Simulation summary

At the DFT-HSE06 level, substitutional N on the O site (site 2 of 8) in monoclinic ordered Hf₀.₇₅Zr₀.₂₅O₂ in Pm, #6 (1 in 16) shows a theoretical gap between filled and empty levels of 2.434 eV, a net spin moment of the cell of 1 μB and a largest spin moment on one atom of 0.735 μB.

According to DFT-r2SCAN, a neutral Ca vacancy in tetragonal Ca₂RhPd₃Ge₄ in P4̄m2, #115 (40-atom cell) has a mean outward shift of the defect site's first shell of neighbours of -0.017 Å and a largest shift of a host atom of 0.107 Å.

According to HISS, the (100) surface plane of tetragonal CeRh₂Ge₂ in I4/mmm, #139 (8.2 Å film) has a density of states within about 0.2 eV of the Fermi level of 0.392 states/eV per atom, a spin polarisation near the Fermi level of -0.33 % and a largest spin moment on one atom of 1.018 μB.

According to DFT-r2SCAN, orthorhombic NbAu₂ in Cmmm, #65 has a lattice constant a of 4.661 Å, a lattice constant b of 8.075 Å, a lattice constant c of 2.742 Å, a density of 15.66 g/cm³, a mean distance to the nearest neighbour of 2.708 Å and a mean distance from Nb to its 14 nearest neighbours of 2.981 Å.

According to DFT-PBEsol, C16N8H48BrCl3 in P1 (remark: doubtful: the cell isn't fully relaxed) has a bulk modulus of 10 GPa.

According to DFT-r2SCAN, the (10-10) surface of Ba2PdSn6 in P-3m1 (5.9 Å film) has a density of states within about 0.2 eV of the Fermi level of 0.387 states/eV per atom.

At the DFT-PBEsol level, a neutral B vacancy (site 2 of 2) in rhombohedral Al₃B₂P₅ in R3m, #160 (30-atom cell) (remark: doubtful: the moment doesn't fit the electron count, so bands are partly filled on this k-mesh) shows a net spin moment of the cell of 1.268 μB and a largest spin moment on one atom of 0.106 μB.

At the DFT-r2SCAN level, substitutional Na on the K site in trigonal K₂TcF₆ in P3̄, #147 (1 in 6) (remark: doubtful: the average over energy may be far from the value at the Fermi level itself, and can even change the other way) shows a density of states within about 0.4 eV of the Fermi level of 0.920 states/eV per atom.

At the DFT-r2SCAN level, a neutral K vacancy (next to 1 Sb) in tetragonal K₂Ca₂SbBi in P4mm, #99 (24-atom cell, from the pure elements) shows a formation energy of 2.39 eV.

According to SevenNet-0 (machine-learned potential), tetragonal Mg₂Y in I4₁/amd, #141 has an elastic constant C44 of 17.48 GPa and a Poisson's ratio (Hill average) of 0.387.

According to SevenNet-0 (machine-learned potential), the (100) surface of Sc2AlSi2 in P4/mbm (19.6 Å film) has a surface energy of 1.35 J/m².

According to DFT-r2SCAN, substitutional Se on the P site (site 1 of 2) in hexagonal Sc₄P₃Te in P6₃/mmc, #194 (1 in 18) has a density of states within about 0.4 eV of the Fermi level of 0.301 states/eV per atom.

According to DFT-HSE06, SrSbO2Cl in P21/m has a shortest distance between two atoms of 1.940 Å.

According to DFT-PBEsol, tetragonal YTe₂ in P4/nmm, #129 (remark: doubtful) has a density of states within about 0.4 eV of the Fermi level of 0.165 states/eV per atom.

At the DFT (LDA) level, tetragonal Ta₂Ir₂AlSb in I4̄2d, #122 shows a theoretical smallest direct gap of 0.490 eV.

According to r2SCAN+rVV10, substitutional Te on the I site in trigonal CuI in P3̄m1, #164 (1 in 18) has a theoretical widest gap near the Fermi level of 1.838 eV and a theoretical gap between filled and empty levels of 0.000 eV. In the lab, undoped CuI (sphalerite, F-43m) shows a band gap of 3.06 eV (298 K).